Q: What does r2SCAN give for the (210) surface of NbNiIr (Pnma) (no spin)?
A: The work function is 4.70 eV.

Q: What does PBEsol give for a Hf5Si3B(0001) slab (P6_3/mcm, #193)?
A: The work function is 3.55 eV.

Q: What does r2SCAN give for the (110) face of calcium mercury silicide CaHgSi (F-43m, #216)?
A: The work function is 3.36 eV.

Task: estimate the r²SCAN+rVV10 result for a C49-TiSi2(021) slab.
Answer: work function 4.89 eV
Experiment gives TiSi2 (Fddd) a work function of 4 eV (approximate mid-value of reported values).

Q: What does r2SCAN give for the (111) surface of Mo5IrB4 (P4/m)?
A: The work function is 4.83 eV.

Task: estimate the r2SCAN result for the (10-14) face of calcium neodymium telluride CaNd3Te4 (R-3m, #166).
Answer: work function 3.06 eV

Q: What does r²SCAN+rVV10 give for the (01-12) surface of Sr6Ca2YO9 (R-3)?
A: The work function is 2.72 eV.

Q: What does r²SCAN+rVV10 give for the (01-11) surface of TiMo2 (P-3m1)?
A: The work function is 4.68 eV.

Q: What does LDA give for the (001) surface of Ti2Ta (I4/mmm)?
A: The work function is 3.52 eV.

Q: What does r2SCAN give for the (0001) face of zirconium tungsten nitride ZrW2N4 (P-3m1, #164)?
A: The work function is 7.03 eV.

Q: What does r2SCAN give for a monoclinic MoO2(11-1) slab (P2_1/c, #14)?
A: The work function is 4.22 eV.
In the lab, MoO2 (P21/c) shows a work function of 5.9 eV (photoemission spectroscopy).

Q: What does r2SCAN give for the (001) face of dysprosium nickel antimonide DyNiSb2 (P4/nmm, #129) (no spin)?
A: The work function is 4.69 eV.

Task: estimate the PBEsol result for the (110) face of HgZn10Tl intermetallic (I4_1/amd, #141).
Answer: work function 4.16 eV

Task: estimate the r²SCAN+rVV10 result for a Sc2Ti5Ge2N10(001) slab (P2/m, #10).
Answer: work function 5.28 eV

Task: estimate the r2SCAN result for the (121) face of PaSn4 intermetallic (I4/m, #87).
Answer: work function 3.86 eV

Task: estimate the r²SCAN+D4 result for the (01-15) face of platinum phosphide PtP2 (R-3m, #166).
Answer: work function 5.25 eV